First-principles data

When a (100) slab of Nb2NiGe2 (space group C2/m) (17.1-Å-thick slab) is calculated with r2SCAN+rVV10, the density of states within about 0.2 eV of the Fermi level is 0.434 states/eV per atom.
We ran HSE06 on CaLaNiCu (space group Amm2) and found that its density of states within about 0.2 eV of the Fermi level is 0.625 states/eV per atom and its mean Fermi velocity is 4.227 10⁵ m/s.
We ran r2SCAN on a (11-20) slab of Ti4GaGeN2 (space group P-6m2) (4.5-Å-thick slab) and found that its density of states within about 0.2 eV of the Fermi level is 0.719 states/eV per atom.
We ran r2SCAN-L on Co3Ni2 (space group R-3m) and found that its density of states within about 0.2 eV of the Fermi level is 1.063 states/eV per atom, its spin polarisation near the Fermi level is -72.98 % and its largest spin moment on one atom is 1.701 μB.
When the (100) surface of Na3CrO4 (space group I-42m) (12.5 Å film) is calculated with r2SCAN, the density of states within about 0.2 eV of the Fermi level is 0.310 states/eV per atom, the spin polarisation near the Fermi level is 100 % and the largest spin moment on one atom is 1.156 μB.
When a (11-20) slab of Au2AgZn (space group R-3m) (5.8-Å-thick slab) is calculated with LDA, the density of states within about 0.2 eV of the Fermi level is 0.385 states/eV per atom.
When the (101) surface of Sr2PdGa10 (space group I4/mmm) (4.3 Å film) is calculated with PBEsol, the density of states within about 0.2 eV of the Fermi level is 0.553 states/eV per atom.
We ran PBEsol on BaPdP (space group I4_1md) and found that its density of states within about 0.2 eV of the Fermi level is 0.586 states/eV per atom.
We ran PBEsol on a (100) slab of La3Co2Si2N3 (space group I4/mmm) (7.5-Å-thick slab) and found that its density of states within about 0.2 eV of the Fermi level is 0.348 states/eV per atom.
When a (100) slab of AgSn (space group I4/m) (15.9-Å-thick slab) is calculated with PBEsol, the density of states within about 0.2 eV of the Fermi level is 0.404 states/eV per atom.
When the (100) surface of In2BSb3 (space group I-4m2) (6.4 Å film) is calculated with HSEsol, the density of states within about 0.2 eV of the Fermi level is 0.149 states/eV per atom.
When a (111) slab of RhPt3 (space group Pm-3m) (4.5-Å-thick slab) is calculated with LDA (remark: doubtful), the density of states within about 0.2 eV of the Fermi level is 2.227 states/eV per atom.
We ran r2SCAN on the (001) surface of Pd8Zn2As (space group Immm) (19.7 Å film) and found that its density of states within about 0.2 eV of the Fermi level is 0.394 states/eV per atom.
When a (0001) film of Sc4Ir2Si (about 15 Å thick (on the ordered crystal's own axes)) is calculated with PBEsol, the density of states within about 0.2 eV of the Fermi level is 0.556 states/eV per atom.
We ran HSE06 on a (110) slab of GaGe2Bi (space group I-42d) (4.2-Å-thick slab) and found that its density of states within about 0.2 eV of the Fermi level is 0.219 states/eV per atom.
When YbAu2Si2 (space group I4/mmm) is calculated with HSE03 (remark: doubtful), the density of states within about 0.2 eV of the Fermi level is 0.235 states/eV per atom.
We ran BEEF-vdW on a (110) slab of Au5Cu4Ge (space group P4/mmm) (8.8-Å-thick slab) (remark: doubtful) and found that its density of states within about 0.2 eV of the Fermi level is 0.335 states/eV per atom.
When a (100) slab of Zr2PtNi2 (space group P4/mbm) (3.4-Å-thick slab) is calculated with PBEsol (remark: doubtful), the density of states within about 0.2 eV of the Fermi level is 1.052 states/eV per atom.
When a (100) slab of Ni4Zn3Ge (space group I4/mmm) (9.6-Å-thick slab) is calculated with LDA, the density of states within about 0.2 eV of the Fermi level is 0.528 states/eV per atom.
We ran r2SCAN on a (10-10) film of Zr3C2N (about 8 Å thick ({211} on the underlying cubic axes)) and found that its density of states within about 0.2 eV of the Fermi level is 0.578 states/eV per atom.
We ran PBEsol on the (100) surface of Ta8Nb5 (space group P-1) (5.2 Å film) and found that its density of states within about 0.2 eV of the Fermi level is 1.335 states/eV per atom.
When a (010) slab of Fe4Pd3Ni (space group C2/m) (6.8-Å-thick slab) is calculated with r2SCAN+rVV10, the density of states within about 0.2 eV of the Fermi level is 0.791 states/eV per atom and the largest spin moment on one atom is 3.355 μB.
We ran r2SCAN on the (001) surface of PtCu4 (space group I4/m) (3.7 Å film) and found that its density of states within about 0.2 eV of the Fermi level is 0.332 states/eV per atom.
When the (110) surface of MoRh4 (space group I4/m) (12.8 Å film) is calculated with WC, the density of states within about 0.2 eV of the Fermi level is 1.222 states/eV per atom.
We ran MS-B86bl on MoNi2Al (space group P4/mmm) and found that its density of states within about 0.2 eV of the Fermi level is 0.793 states/eV per atom and its mean Fermi velocity is 3.881 10⁵ m/s.
When a (110) slab of Ba8ZnGa2 (space group C2/m) (16.4-Å-thick slab) is calculated with PBEsol, the density of states within about 0.2 eV of the Fermi level is 1.076 states/eV per atom.
When BaZn2AsSb (space group P4/nmm) is calculated with mBEEF, the density of states within about 0.2 eV of the Fermi level is 0.249 states/eV per atom.
When a (100) slab of La2NiGaSi2 (space group Imm2) (8.3-Å-thick slab) is calculated with vdW-DF3-opt1, the density of states within about 0.2 eV of the Fermi level is 0.684 states/eV per atom.
We ran BEEF-vdW on Ba5AgZn4 (space group P4/mmm) and found that its density of states within about 0.2 eV of the Fermi level is 0.888 states/eV per atom.
When a (110) slab of Pt5Cu (space group C2/m) (10.7-Å-thick slab) is calculated with HSE12s, the density of states within about 0.2 eV of the Fermi level is 0.670 states/eV per atom.
When a (110) slab of BaLa3 (space group P4/mmm) (13.1-Å-thick slab) is calculated with r2SCAN+SOC, the density of states within about 0.2 eV of the Fermi level is 1.721 states/eV per atom.
When a (010) slab of HfZr2TiN4 (space group C2/m) (7.9-Å-thick slab) is calculated with PBEsol, the density of states within about 0.2 eV of the Fermi level is 0.513 states/eV per atom.